Relaxed structures from a DFT study of an adlayer of CH3CH(CH2)CH3 on Al/Cu-terminated η2-CuAl(001) (axes b < c < a)

They can include metastable forms and reference structures, such as a clean host or a free molecule. Learned potentials proposed many of the starting structures, and made any amorphous part.

A slab (Al60C28Cu55H63), relaxed in rev-vdW-DF2 with the first 80 atoms held:
206
Lattice="11.861 0 0 -5.7262 10.3872 0 0 0 30" pbc="T T F"
Al 3.222 1.439 6
Cu 5.719 1.651 6.026
Al -0.295 3.516 6
Cu 2.202 3.728 6.026
Al 8.048 5.594 6
Cu -1.315 5.806 6.026
Al 4.531 7.671 6
Cu 7.028 7.883 6.026
Al 1.013 9.749 6
Cu 3.511 9.961 6.026
Al 8.217 1.863 6.053
Al 4.699 3.94 6.053
Al 1.182 6.018 6.053
Al -2.335 8.095 6.053
Al 6.008 10.173 6.053
Cu 1.074 1.818 7.314
Cu 9.417 3.895 7.314
Cu 5.9 5.973 7.314
Cu 2.382 8.05 7.314
Cu -1.135 10.128 7.314
Cu 10.333 1.429 7.399
Cu 6.815 3.507 7.399
Cu 3.298 5.584 7.399
Cu -0.219 7.662 7.399
Cu -3.737 9.739 7.399
Al 5.745 1.694 8.638
Al 2.228 3.772 8.638
Al -1.29 5.849 8.638
Al 7.054 7.926 8.638
Al 3.536 10.004 8.638
Al 2.954 0.985 8.86
Al -0.563 3.063 8.86
Al 7.78 5.14 8.86
Al 4.263 7.217 8.86
Al 0.745 9.295 8.86
Al 0.163 0.276 9.083
Al 8.507 2.353 9.083
Al 4.989 4.431 9.083
Al 1.472 6.508 9.083
Al -2.046 8.586 9.083
Cu 7.436 0.541 10.321
Cu 3.919 2.618 10.321
Cu 0.401 4.696 10.321
Cu -3.116 6.773 10.321
Cu 5.227 8.851 10.321
Cu 4.834 0.152 10.406
Cu 1.317 2.229 10.406
Cu -2.201 4.307 10.406
Cu 6.143 6.384 10.406
Cu 2.625 8.462 10.406
Al 9.552 0.107 11.668
Cu 0.189 0.319 11.694
Al 2.686 0.531 11.72
Al 6.035 2.185 11.668
Cu 8.532 2.397 11.694
Al -0.832 2.608 11.72
Al 2.517 4.262 11.668
Cu 5.015 4.474 11.694
Al 7.512 4.686 11.72
Al -1 6.34 11.668
Cu 1.497 6.551 11.694
Al 3.995 6.763 11.72
Al -4.518 8.417 11.668
Cu -2.02 8.629 11.694
Al 0.477 8.841 11.72
Cu 7.404 0.486 12.982
Cu 3.886 2.564 12.982
Cu 0.369 4.641 12.982
Cu -3.148 6.718 12.982
Cu 5.195 8.796 12.982
Cu 4.802 0.097 13.067
Cu 1.284 2.175 13.067
Cu -2.233 4.252 13.067
Cu 6.111 6.33 13.067
Cu 2.593 8.407 13.067
Al 0.214 0.362 14.305
Al 8.557 2.44 14.305
Al 5.04 4.517 14.305
Al 1.523 6.595 14.305
Al -1.995 8.672 14.305
Al -0.587 3.047 14.643
Al 7.763 5.129 14.632
Al -1.268 5.851 14.61
Al 7.074 7.982 14.583
Al 3.556 10.068 14.612
Al 2.972 0.98 14.672
Al 5.752 1.684 14.671
Al 2.197 3.705 14.706
Al 4.268 7.242 14.651
Al 0.782 9.314 14.676
Cu 3.222 5.438 16.003
Cu -0.329 7.567 16.023
Cu 10.277 1.297 16.141
Cu 6.82 3.311 16.091
Cu -2.854 7.237 16.096
Cu 5.469 9.304 16.132
Cu -3.906 9.669 16.098
Cu 7.746 1.015 16.239
Cu 4.215 3.077 16.212
Cu 0.699 5.182 16.167
Al 5.505 5.183 16.972
Cu 8.009 5.234 17.03
Al 1.909 7.319 17.014
Al -1.639 9.52 17.008
Cu 2.818 1.335 17.097
Cu -0.344 3.203 17.053
Cu 4.356 7.357 17.072
Cu 0.79 9.532 17.133
Al 6.89 7.554 17.432
Al -1.403 5.538 17.504
Al 3.376 9.683 17.589
Al 9.028 2.958 17.713
Al 0.432 0.876 17.788
Al 5.615 1.453 17.768
Al 2.055 3.706 17.829
H -2.228 8.014 18.701
H 3.43 4.947 19.437
H 6.283 5.13 19.369
C 6.794 8.001 19.363
H 5.116 3.126 19.514
C -1.368 5.701 19.486
H 2.191 7.129 19.522
H 5.807 8.476 19.468
H -4.332 8.805 19.489
H 4.088 1.712 19.61
H 7.609 3.628 19.576
C 3.593 9.87 19.57
H 7.903 1.922 19.65
C 5.147 2.03 19.652
C 8.427 2.89 19.658
C 2.615 4.249 19.711
C -1.802 8.178 19.71
H 1.394 8.702 19.702
H -1.252 9.128 19.735
H 4.567 10.342 19.741
H 8.556 0.225 19.85
C 0.294 1.29 19.787
H 0.924 2.197 19.753
H -0.723 4.87 19.819
H -2.388 5.427 19.793
H 0.082 7.202 19.758
H 2.609 0 19.867
H -0.735 1.666 19.915
H 4.98 6.15 20.012
H 3.133 3.352 20.079
C -0.929 7.006 20.127
C 5.988 5.768 20.222
C 2.077 7.996 20.198
H 7.99 6.506 20.285
H 4.21 7.927 20.261
C 6.976 6.913 20.42
H -2.656 8.276 20.384
H 1.168 5.637 20.524
C 3.416 8.657 20.483
H 0.582 10.079 20.663
H -5.409 9.819 20.843
C 2.276 0.305 20.871
H -1.679 3.404 20.858
C 1.843 4.862 20.9
C 0.766 0.424 20.968
C 9.142 3.095 21.033
H 2.716 1.291 21.069
C 5.713 1.745 21.052
H 6.737 2.124 21.052
H 0.193 3.429 21.115
H 5.928 5.117 21.104
H 1.59 7.638 21.11
C 5.774 0.272 21.425
H 8.406 5.138 21.395
H 9.751 1.035 21.451
H 3.525 6.179 21.459
H -0.957 10.233 21.542
H -3.04 9.993 21.614
C 1.02 3.856 21.687
C -0.901 6.959 21.665
C 9.176 1.842 21.901
C 8.498 4.179 21.905
C 2.8 5.5 21.918
C 6.879 7.429 21.864
H 1.666 3.033 22.017
H 4.973 3.594 21.957
H -0.273 6.144 22.045
C 3.52 8.988 21.981
H 8.163 1.466 22.096
H -1.919 6.802 22.056
H 5.878 7.833 22.072
H -0.527 7.907 22.086
H -4.251 8.225 22.067
C 4.999 2.518 22.169
H 7.494 3.869 22.236
H 4.449 9.52 22.221
H 3.962 2.181 22.318
H 2.68 9.619 22.302
H 6.298 0.131 22.386
C 0.435 0.859 22.424
H 3.362 4.719 22.449
H -0.313 1.649 22.489
H 0.595 4.315 22.595
H 7.063 6.613 22.581
H 3.492 8.068 22.582
H 2.233 6.064 22.677
H 9.109 4.342 22.808
H 1.333 1.219 22.946
H 9.621 2.074 22.882
H -5.661 10.386 23.003
H 5.529 2.375 23.125

A slab (Al60C28Cu55H63), relaxed in rev-vdW-DF2 with the first 80 atoms held:
206
Lattice="11.861 0 0 -5.7262 10.3872 0 0 0 30" pbc="T T F"
Al 3.222 1.439 6
Cu 5.719 1.651 6.026
Al -0.295 3.516 6
Cu 2.202 3.728 6.026
Al 8.048 5.594 6
Cu -1.315 5.806 6.026
Al 4.531 7.671 6
Cu 7.028 7.883 6.026
Al 1.013 9.749 6
Cu 3.511 9.961 6.026
Al 8.217 1.863 6.053
Al 4.699 3.94 6.053
Al 1.182 6.018 6.053
Al -2.335 8.095 6.053
Al 6.008 10.173 6.053
Cu 1.074 1.818 7.314
Cu 9.417 3.895 7.314
Cu 5.9 5.973 7.314
Cu 2.382 8.05 7.314
Cu -1.135 10.128 7.314
Cu 10.333 1.429 7.399
Cu 6.815 3.507 7.399
Cu 3.298 5.584 7.399
Cu -0.219 7.662 7.399
Cu -3.737 9.739 7.399
Al 5.745 1.694 8.638
Al 2.228 3.772 8.638
Al -1.29 5.849 8.638
Al 7.054 7.926 8.638
Al 3.536 10.004 8.638
Al 2.954 0.985 8.86
Al -0.563 3.063 8.86
Al 7.78 5.14 8.86
Al 4.263 7.217 8.86
Al 0.745 9.295 8.86
Al 0.163 0.276 9.083
Al 8.507 2.353 9.083
Al 4.989 4.431 9.083
Al 1.472 6.508 9.083
Al -2.046 8.586 9.083
Cu 7.436 0.541 10.321
Cu 3.919 2.618 10.321
Cu 0.401 4.696 10.321
Cu -3.116 6.773 10.321
Cu 5.227 8.851 10.321
Cu 4.834 0.152 10.406
Cu 1.317 2.229 10.406
Cu -2.201 4.307 10.406
Cu 6.143 6.384 10.406
Cu 2.625 8.462 10.406
Al 9.552 0.107 11.668
Cu 0.189 0.319 11.694
Al 2.686 0.531 11.72
Al 6.035 2.185 11.668
Cu 8.532 2.397 11.694
Al -0.832 2.608 11.72
Al 2.517 4.262 11.668
Cu 5.015 4.474 11.694
Al 7.512 4.686 11.72
Al -1 6.34 11.668
Cu 1.497 6.551 11.694
Al 3.995 6.763 11.72
Al -4.518 8.417 11.668
Cu -2.02 8.629 11.694
Al 0.477 8.841 11.72
Cu 7.404 0.486 12.982
Cu 3.886 2.564 12.982
Cu 0.369 4.641 12.982
Cu -3.148 6.718 12.982
Cu 5.195 8.796 12.982
Cu 4.802 0.097 13.067
Cu 1.284 2.175 13.067
Cu -2.233 4.252 13.067
Cu 6.111 6.33 13.067
Cu 2.593 8.407 13.067
Al 0.214 0.362 14.305
Al 8.557 2.44 14.305
Al 5.04 4.517 14.305
Al 1.523 6.595 14.305
Al -1.995 8.672 14.305
Al -0.587 3.049 14.649
Al 7.762 5.128 14.63
Al -1.266 5.852 14.607
Al 7.076 7.986 14.578
Al 3.556 10.069 14.613
Al 2.972 0.98 14.674
Al 5.752 1.682 14.672
Al 2.199 3.702 14.707
Al 4.268 7.24 14.651
Al 0.783 9.313 14.677
Cu 3.22 5.435 16.006
Cu -0.329 7.566 16.021
Cu 10.281 1.292 16.148
Cu 6.821 3.309 16.09
Cu -2.852 7.234 16.09
Cu 5.468 9.303 16.131
Cu -3.908 9.67 16.099
Cu 7.747 1.014 16.24
Cu 4.215 3.073 16.215
Cu 0.699 5.174 16.163
Al 5.505 5.179 16.967
Cu 8.012 5.23 17.025
Al 1.906 7.315 17.016
Al -1.639 9.522 17.007
Cu 2.812 1.334 17.103
Cu -0.333 3.19 17.061
Cu 4.353 7.355 17.07
Cu 0.789 9.531 17.134
Al 6.888 7.546 17.409
Al -1.399 5.534 17.496
Al 3.374 9.68 17.588
Al 9.03 2.961 17.708
Al 0.435 0.877 17.827
Al 5.615 1.452 17.775
Al 2.051 3.698 17.838
H -2.212 8.009 18.687
H 6.259 5.109 19.332
C 6.796 7.982 19.339
H 5.114 3.117 19.534
H 3.44 4.906 19.457
C -1.349 5.697 19.477
H 2.204 7.111 19.528
H 5.815 8.468 19.451
H -4.318 8.777 19.464
H 4.1 1.694 19.635
H 7.597 3.621 19.571
C 3.595 9.863 19.57
H 7.926 1.92 19.654
C 5.156 2.02 19.665
C 8.431 2.899 19.653
C 2.609 4.225 19.724
H 0.091 7.206 19.749
C -1.798 8.17 19.702
H 1.405 8.684 19.693
H -1.258 9.125 19.739
H 4.567 10.339 19.741
C 0.311 1.249 19.842
H 0.947 2.152 19.818
H -0.696 4.87 19.805
H -2.366 5.416 19.788
H 2.661 0.031 19.903
H 8.554 0.214 19.851
H -0.713 1.629 19.987
H 4.967 6.144 19.977
H 3.109 3.315 20.09
C -0.918 7.004 20.119
C 5.971 5.75 20.186
H 7.98 6.467 20.235
C 2.087 7.983 20.197
H 4.221 7.923 20.26
C 6.973 6.883 20.385
H -2.66 8.255 20.367
H 1.167 5.621 20.536
C 3.424 8.649 20.482
H 0.601 10.068 20.651
H -1.669 3.433 20.831
H -5.346 9.736 20.825
C 2.309 0.285 20.914
C 1.846 4.849 20.913
C 0.796 0.348 20.994
H 6.764 2.11 21.049
C 9.154 3.125 21.018
C 5.739 1.732 21.058
H 5.904 5.098 21.066
H 1.597 7.631 21.11
H 2.717 1.275 21.157
H 0.213 3.387 21.174
C 5.806 0.257 21.424
H 9.7 1.048 21.418
H 8.434 5.173 21.384
H 3.528 6.179 21.444
H -2.991 9.956 21.633
H -0.924 10.218 21.553
C 1.036 3.85 21.724
C -0.89 6.958 21.656
C 6.891 7.385 21.835
C 9.205 1.886 21.903
C 8.514 4.21 21.888
C 2.814 5.497 21.915
H 5.005 3.577 21.979
H -0.264 6.141 22.037
H -1.908 6.803 22.048
H 5.903 7.816 22.05
H -4.215 8.156 22.045
C 3.53 8.982 21.979
H 1.708 3.053 22.067
H -0.514 7.905 22.077
H 8.196 1.558 22.191
C 5.037 2.5 22.186
H 7.505 3.907 22.209
H 4.474 9.483 22.221
H 4.004 2.158 22.349
H 2.707 9.639 22.293
H 6.344 0.112 22.375
H 3.389 4.719 22.438
C 0.448 0.671 22.462
H 7.052 6.557 22.543
H 11.243 0.815 22.639
H 0.613 4.324 22.625
H 3.472 8.065 22.584
H 2.256 6.058 22.682
H 0.972 1.552 22.847
H 9.743 2.122 22.834
H 9.118 4.364 22.797
H 5.581 2.355 23.136
H -4.957 10.203 23.08

A slab (Al60C32Cu55H72), relaxed in rev-vdW-DF2 with the first 80 atoms held:
219
Lattice="11.861 0 0 -5.7262 10.3872 0 0 0 30" pbc="T T F"
Al 3.222 1.439 6
Cu 5.719 1.651 6.026
Al -0.295 3.516 6
Cu 2.202 3.728 6.026
Al 8.048 5.594 6
Cu -1.315 5.806 6.026
Al 4.531 7.671 6
Cu 7.028 7.883 6.026
Al 1.013 9.749 6
Cu 3.511 9.961 6.026
Al 8.217 1.863 6.053
Al 4.699 3.94 6.053
Al 1.182 6.018 6.053
Al -2.335 8.095 6.053
Al 6.008 10.173 6.053
Cu 1.074 1.818 7.314
Cu 9.417 3.895 7.314
Cu 5.9 5.973 7.314
Cu 2.382 8.05 7.314
Cu -1.135 10.128 7.314
Cu 10.333 1.429 7.399
Cu 6.815 3.507 7.399
Cu 3.298 5.584 7.399
Cu -0.219 7.662 7.399
Cu -3.737 9.739 7.399
Al 5.745 1.694 8.638
Al 2.228 3.772 8.638
Al -1.29 5.849 8.638
Al 7.054 7.926 8.638
Al 3.536 10.004 8.638
Al 2.954 0.985 8.86
Al -0.563 3.063 8.86
Al 7.78 5.14 8.86
Al 4.263 7.217 8.86
Al 0.745 9.295 8.86
Al 0.163 0.276 9.083
Al 8.507 2.353 9.083
Al 4.989 4.431 9.083
Al 1.472 6.508 9.083
Al -2.046 8.586 9.083
Cu 7.436 0.541 10.321
Cu 3.919 2.618 10.321
Cu 0.401 4.696 10.321
Cu -3.116 6.773 10.321
Cu 5.227 8.851 10.321
Cu 4.834 0.152 10.406
Cu 1.317 2.229 10.406
Cu -2.201 4.307 10.406
Cu 6.143 6.384 10.406
Cu 2.625 8.462 10.406
Al 9.552 0.107 11.668
Cu 0.189 0.319 11.694
Al 2.686 0.531 11.72
Al 6.035 2.185 11.668
Cu 8.532 2.397 11.694
Al -0.832 2.608 11.72
Al 2.517 4.262 11.668
Cu 5.015 4.474 11.694
Al 7.512 4.686 11.72
Al -1 6.34 11.668
Cu 1.497 6.551 11.694
Al 3.995 6.763 11.72
Al -4.518 8.417 11.668
Cu -2.02 8.629 11.694
Al 0.477 8.841 11.72
Cu 7.404 0.486 12.982
Cu 3.886 2.564 12.982
Cu 0.369 4.641 12.982
Cu -3.148 6.718 12.982
Cu 5.195 8.796 12.982
Cu 4.802 0.097 13.067
Cu 1.284 2.175 13.067
Cu -2.233 4.252 13.067
Cu 6.111 6.33 13.067
Cu 2.593 8.407 13.067
Al 0.214 0.362 14.305
Al 8.557 2.44 14.305
Al 5.04 4.517 14.305
Al 1.523 6.595 14.305
Al -1.995 8.672 14.305
Al 5.792 1.731 14.623
Al 2.253 3.797 14.585
Al -1.35 5.841 14.638
Al 0.767 9.327 14.614
Al 3.558 10.064 14.641
Al 2.955 0.979 14.653
Al -0.541 3.035 14.694
Al 7.743 5.142 14.66
Al 4.258 7.251 14.677
Al 7.022 7.937 14.653
Cu -0.277 7.558 15.891
Cu 3.296 5.399 16.04
Cu 4.189 3.059 16.14
Cu 6.782 3.365 16.127
Cu 0.632 5.141 16.074
Cu -3.916 9.64 16.099
Cu 10.246 1.305 16.183
Cu -2.914 7.298 16.164
Cu 5.481 9.297 16.223
Cu 7.745 1.071 16.28
Al -1.573 9.502 16.844
Al 2.038 7.303 16.902
Cu 0.883 9.48 17.022
Cu 2.879 1.244 17.056
Cu -0.749 3.371 17.113
Cu 7.998 5.279 17.08
Cu 4.543 7.24 17.103
Al 1.866 3.492 17.465
Al 5.519 1.468 17.591
Al 5.461 4.94 17.619
Al -1.448 5.74 17.557
Al 3.396 9.729 17.626
Al 0.439 0.814 17.736
Al 6.912 7.618 17.888
Al 8.708 3.017 18.043
H -0.606 7.848 18.614
H 1.136 8.912 18.996
H 2.96 0.685 19.098
H 3.359 4.348 19.104
C -0.766 6.859 19.065
H 0.246 6.467 19.224
C 2.403 3.87 19.354
H -0.261 4.13 19.37
H 3.662 6.16 19.502
H -1.719 9.701 19.54
H 6.198 0.252 19.557
C 5.725 1.24 19.581
H -0.744 1.709 19.589
H 0.916 2.178 19.555
H 6.323 3.584 19.617
C 5.914 4.597 19.567
H 6.786 5.272 19.649
H -3.408 6.242 19.571
H 4.084 8.45 19.575
C 3.672 9.469 19.608
C 0.271 1.307 19.705
H -3.753 8.799 19.683
H 6.426 9.215 19.655
H 2.671 2.883 19.754
C 7.107 8.363 19.811
C 3.507 0.215 19.941
H 6.503 1.925 19.931
H 4.506 10.12 19.892
H 1.636 5.731 19.984
H 5.133 6.943 20.049
H 1.718 7.608 20.032
C 1.387 8.656 20.044
H 9.055 1.572 20.102
C 8.978 2.668 20.093
H 10.021 3.01 20.078
H -2.315 4.971 20.103
H -2.067 7.97 20.278
C 0.146 4.271 20.389
C 1.597 4.696 20.361
C -2.686 5.967 20.354
C 4.342 6.256 20.364
C -1.57 6.997 20.361
C 4.537 1.148 20.542
H 7.856 0.178 20.588
H 4.101 2.154 20.637
H 0.463 8.726 20.622
C 2.486 9.53 20.579
H 4.166 4.155 20.682
C 4.955 4.91 20.71
H -2.97 10.277 20.664
H 0.025 3.333 20.928
H -0.45 5.016 20.901
C 0.449 0.841 21.183
H 7.556 3.873 21.204
H 3.788 6.726 21.177
H 6.956 6.737 21.226
H -5.006 10.172 21.181
H -3.217 5.9 21.304
C 6.963 7.827 21.289
H 4.886 8.561 21.394
H 2.406 1.86 21.463
C 8.344 3.155 21.451
H 10.18 0.478 21.59
H 0.266 6.711 21.604
H 6.99 1.448 21.706
C -0.774 7.036 21.705
C 2.07 4.748 21.847
H -2.766 8.063 21.926
C 4.837 0.654 21.978
C 11.035 1.01 22.002
C 1.509 1.579 22.014
C 5.687 8.237 22.048
H -0.148 10.23 21.983
H -1.082 2.07 22.054
H 2.747 3.928 22.111
H -1.736 4.376 22.071
C 5.497 4.801 22.145
H 2.579 5.685 22.095
H -0.74 8.053 22.124
C 2.64 9.115 22.065
H 2.797 8.032 22.168
C 7.715 2.029 22.266
H 6.422 5.366 22.328
C -3.779 8.211 22.277
H 3.921 0.259 22.437
H 5.699 3.749 22.39
H 1.089 2.491 22.453
C 9.264 3.857 22.489
H 1.203 4.678 22.521
H -1.248 6.406 22.471
H 8.488 1.345 22.637
H 5.205 1.452 22.631
H -3.87 9.263 22.581
H 1.697 9.347 22.585
H 3.442 9.621 22.608
H 5.316 7.403 22.66
H 5.895 9.058 22.744
H 1.818 0.949 22.864
H 4.742 5.159 22.862
H 11.189 0.665 23.038
H 8.67 4.596 23.054
H 7.208 2.444 23.153
H 9.641 3.14 23.231
H -3.904 7.613 23.197

A slab (Al60C32Cu55H72), relaxed in rev-vdW-DF2 with the first 80 atoms held:
219
Lattice="11.861 0 0 -5.7262 10.3872 0 0 0 30" pbc="T T F"
Al 3.222 1.439 6
Cu 5.719 1.651 6.026
Al -0.295 3.516 6
Cu 2.202 3.728 6.026
Al 8.048 5.594 6
Cu -1.315 5.806 6.026
Al 4.531 7.671 6
Cu 7.028 7.883 6.026
Al 1.013 9.749 6
Cu 3.511 9.961 6.026
Al 8.217 1.863 6.053
Al 4.699 3.94 6.053
Al 1.182 6.018 6.053
Al -2.335 8.095 6.053
Al 6.008 10.173 6.053
Cu 1.074 1.818 7.314
Cu 9.417 3.895 7.314
Cu 5.9 5.973 7.314
Cu 2.382 8.05 7.314
Cu -1.135 10.128 7.314
Cu 10.333 1.429 7.399
Cu 6.815 3.507 7.399
Cu 3.298 5.584 7.399
Cu -0.219 7.662 7.399
Cu -3.737 9.739 7.399
Al 5.745 1.694 8.638
Al 2.228 3.772 8.638
Al -1.29 5.849 8.638
Al 7.054 7.926 8.638
Al 3.536 10.004 8.638
Al 2.954 0.985 8.86
Al -0.563 3.063 8.86
Al 7.78 5.14 8.86
Al 4.263 7.217 8.86
Al 0.745 9.295 8.86
Al 0.163 0.276 9.083
Al 8.507 2.353 9.083
Al 4.989 4.431 9.083
Al 1.472 6.508 9.083
Al -2.046 8.586 9.083
Cu 7.436 0.541 10.321
Cu 3.919 2.618 10.321
Cu 0.401 4.696 10.321
Cu -3.116 6.773 10.321
Cu 5.227 8.851 10.321
Cu 4.834 0.152 10.406
Cu 1.317 2.229 10.406
Cu -2.201 4.307 10.406
Cu 6.143 6.384 10.406
Cu 2.625 8.462 10.406
Al 9.552 0.107 11.668
Cu 0.189 0.319 11.694
Al 2.686 0.531 11.72
Al 6.035 2.185 11.668
Cu 8.532 2.397 11.694
Al -0.832 2.608 11.72
Al 2.517 4.262 11.668
Cu 5.015 4.474 11.694
Al 7.512 4.686 11.72
Al -1 6.34 11.668
Cu 1.497 6.551 11.694
Al 3.995 6.763 11.72
Al -4.518 8.417 11.668
Cu -2.02 8.629 11.694
Al 0.477 8.841 11.72
Cu 7.404 0.486 12.982
Cu 3.886 2.564 12.982
Cu 0.369 4.641 12.982
Cu -3.148 6.718 12.982
Cu 5.195 8.796 12.982
Cu 4.802 0.097 13.067
Cu 1.284 2.175 13.067
Cu -2.233 4.252 13.067
Cu 6.111 6.33 13.067
Cu 2.593 8.407 13.067
Al 0.214 0.362 14.305
Al 8.557 2.44 14.305
Al 5.04 4.517 14.305
Al 1.523 6.595 14.305
Al -1.995 8.672 14.305
Al 2.96 0.978 14.648
Al 5.789 1.726 14.633
Al 2.259 3.788 14.594
Al 7.738 5.14 14.649
Al -1.349 5.841 14.641
Al 0.773 9.33 14.624
Al 3.561 10.065 14.64
Al -0.542 3.034 14.687
Al 4.255 7.245 14.669
Al 7.029 7.938 14.652
Cu -0.277 7.563 15.896
Cu 6.802 3.356 16.115
Cu 0.643 5.14 16.066
Cu 3.297 5.396 16.054
Cu -3.902 9.646 16.087
Cu 10.252 1.303 16.185
Cu 4.209 3.071 16.158
Cu -2.895 7.301 16.178
Cu 5.491 9.307 16.224
Cu 7.752 1.069 16.295
Al 2.037 7.309 16.896
Al -1.569 9.514 16.856
Cu 0.877 9.488 17.04
Cu 2.898 1.262 17.051
Cu -0.71 3.357 17.105
Cu 8.058 5.245 17.053
Cu 4.551 7.246 17.084
Al 1.894 3.537 17.501
Al 5.527 1.479 17.632
Al 5.495 4.949 17.575
Al -1.416 5.717 17.555
Al 3.398 9.717 17.627
Al 0.498 0.857 17.702
Al 6.934 7.596 17.833
Al 8.762 2.994 18.048
H -0.467 7.751 18.625
H 0.993 9.17 19.005
H 2.97 0.498 19.132
C -0.695 6.779 19.076
H 3.39 3.949 19.309
H 0.284 6.315 19.257
C 2.325 3.717 19.44
H 10.861 1.111 19.505
H 0.254 2.282 19.542
H 6.703 3.829 19.537
C 6.06 4.714 19.511
H 3.649 5.944 19.454
H 3.809 8.244 19.499
C 5.69 1.426 19.642
H -0.294 4.219 19.56
H 6.757 5.568 19.581
H -3.337 6.16 19.561
H -3.807 8.829 19.641
H 6.348 9.125 19.588
C 3.594 9.32 19.601
H -1.551 9.642 19.553
H 6.413 0.61 19.737
C 0.085 1.206 19.654
H 2.29 2.663 19.747
C 7.084 8.324 19.757
H 1.454 7.729 19.925
H 4.524 9.776 19.948
C 3.584 0.093 19.962
H 6.218 2.319 19.98
H 5.024 6.882 20.008
C 1.236 8.8 20.024
H 9.005 1.527 20.089
C 9.005 2.626 20.102
H 10.071 2.885 20.097
H 1.735 5.644 20.133
H -2.243 4.919 20.152
H -2.036 7.921 20.209
C 4.308 6.116 20.319
C -1.524 6.963 20.349
C -2.626 5.918 20.364
C 1.64 4.603 20.484
C 4.49 1.152 20.554
H 3.922 2.091 20.6
H 4.38 3.994 20.614
C 0.168 4.273 20.56
H 0.335 8.925 20.628
C 2.438 9.5 20.587
H 7.951 0.184 20.662
C 5.068 4.844 20.663
H -2.838 10.077 20.703
C 0.373 0.766 21.119
H 0.01 3.318 21.06
H -0.35 5.024 21.143
H 3.708 6.529 21.131
H 6.978 6.685 21.15
H -5.084 10.098 21.091
H 7.597 3.844 21.214
C 6.952 7.773 21.227
H -3.172 5.879 21.307
H 2.357 1.733 21.377
H 4.831 8.371 21.351
C 8.376 3.117 21.461
H 10.125 0.379 21.601
H 0.303 6.8 21.63
H 6.99 1.439 21.688
C -0.755 7.075 21.705
H -2.784 8.09 21.837
C 1.461 1.473 21.931
C 2.182 4.577 21.949
C 4.8 0.767 22.017
C 10.988 0.918 21.99
C 5.668 8.131 21.995
C 2.578 8.988 22.04
H 10.722 1.974 22.058
H 2.927 3.791 22.122
H -1.739 4.37 22.12
C 5.593 4.78 22.111
H 2.666 7.892 22.073
H -0.779 8.102 22.1
H -0.168 10.36 22.087
H 2.638 5.529 22.241
C -3.796 8.171 22.215
C 7.726 1.991 22.262
H 6.497 5.374 22.301
H 1.075 2.388 22.39
H 5.82 3.742 22.383
H 3.89 0.389 22.502
C 9.28 3.811 22.518
H -1.213 6.444 22.481
H 8.485 1.286 22.625
H 5.152 1.62 22.608
H 5.366 7.299 22.647
H -3.934 9.204 22.564
H 1.661 9.251 22.593
H 3.422 9.411 22.591
H 1.359 4.405 22.658
H 5.835 8.99 22.654
H 1.759 0.825 22.771
H 4.816 5.128 22.808
H 11.182 0.568 23.018
H 8.66 4.512 23.102
H -3.871 7.531 23.112
H 7.227 2.402 23.154
H 9.677 3.083 23.24
